Simulation summary

With PBE0-D3(BJ)/SMD//B3LYP-D4, we obtain for the wet chemical oxidation of the In-P bond in InP (cluster model In(OH)2(H2O)-PH2) by HO2⁻ in water (extra explicit H2O: 3, etchant: 1 mol/L, reaction type: multistep oxidation) (remark: this method missed its lab check; the change with temperature is unreliable; B3LYP-D4 and ωB97M-V disagree, so the saddle may be misplaced; the metal has fewer neighbors than in many solids, so may react far more easily than its film; the metal may hold too few waters; ωB97M-V's barriers on metals are below measured ones) a base-10 logarithm of the per-bond Eyring rate in s⁻¹ at 80 °C and an etchant concentration of 1 mol L⁻¹ of -0.8.
With DLPNO-CCSD(T)/CBS//B3LYP-D4 plus ωB97M-V/SMD solvation, we obtain for the cleavage of the Si–O bond by aqueous HF2⁻ in the Si(OSiH3)(OH)2-OH cluster model of SiO2 (3 additional explicit H₂O, etchant at 1 mol L⁻¹, associative reaction path) (remark: this method missed its lab check; the change with temperature is unreliable) a base-10 logarithm of the per-bond Eyring rate in s⁻¹ at 80 °C and an etchant concentration of 1 mol L⁻¹ of 2.9.
With PBE0-D3(BJ)/SMD//B3LYP-D4, we obtain for the aqueous cleavage of the Si-C bond of Si(OSiH3)3-CH3 (a cluster model of a low-k organosilicate) by HF2⁻ (3 further explicit waters, etchant at 1 mol/L, associative path) (remark: this method missed its lab check; the change with temperature is unreliable) a base-10 logarithm of the per-bond Eyring rate in s⁻¹ at 80 °C and an etchant concentration of 1 mol L⁻¹ of -13.4.
With PBE0-D3(BJ)/SMD//B3LYP-D4, we obtain for the aqueous cleavage of the B-O bond of B(OH)2-OSi(OH)3 (a cluster model of borosilicate glass) by OH⁻ with N(CH3)4⁺ (microsolvated by 3 additional H2O, c(preassociated etchant) = 1 mol/L, associative path) (remark: this method missed its lab check; the change with temperature is unreliable) a log₁₀(k_TST/s⁻¹) per bond (80 °C, [preassociated etchant] = 1 M) of 6.8.
With PBE0-D3(BJ)/SMD//B3LYP-D4, we obtain for the aqueous cleavage of the Si-O bond of Si(C2H5)(OH)2-OSiH3 (a cluster model of a low-k film or a silane's monolayer) by acid hydrolysis with H3O⁺ (3 additional explicit H₂O, etchant at 1 mol L⁻¹, associative reaction path) (remark: this method missed its lab check; the change with temperature is unreliable; probably too high, as the hydronium must stay beside the bond) a base-10 logarithm of the per-bond Eyring rate in s⁻¹ at 80 °C and an etchant concentration of 1 mol L⁻¹ of -2.3 and a base-10 logarithm of the per-bond Eyring rate in s⁻¹ at 160 °C and an etchant concentration of 1 mol L⁻¹ of -1.4.
Calculations on the aqueous cleavage of the B-O bond of B(OH)2-OPO(OH)2 (a cluster model of borophosphosilicate glass) by water (associative pathway in pure water, 3 extra explicit H2O) with LC-ωPBE-D3(BJ)/SMD//B3LYP-D4 (remark: this method missed its lab check; the change with temperature is unreliable) yield a per-bond log10 TST rate (rate in s⁻¹) in water alone at T = 80 °C of 9.0 and a per-bond log10 TST rate (rate in s⁻¹) in water alone at T = 160 °C of 8.6.
Calculations on the aqueous cleavage of the Si-N bond of Si(OH)2-NH in the ring Si(OH)2NH(SiH2NH)3 (a cluster model of silicon nitride) by HF with H3O⁺ (microsolvated by 3 additional H2O, c(preassociated etchant) = 1 mol/L, associative path) with PBE0-D3(BJ)/SMD//B3LYP-D4 (remark: this method missed its lab check; the change with temperature is unreliable; ωB97M-V's Si-N barriers are far below those from measured etch rates) yield a log₁₀(k_TST/s⁻¹) per bond (80 °C, [preassociated etchant] = 1 M) of 7.1.
With ωB97M-V/C-PCM//B3LYP-D4, we obtain for the aqueous oxidation of the Ge-Si bond of Ge(OH)3-SiH3 (a cluster model of SiGe) by peracetic acid (3 further explicit waters, etchant at 1 mol/L, multistep oxidation) (remark: this method missed its lab check; the change with temperature is unreliable; ωB97M-V's barriers for Ge and SiGe are far above those from measured etch rates) a base-10 logarithm of the per-bond Eyring rate in s⁻¹ at 80 °C and an etchant concentration of 1 mol L⁻¹ of -0.2.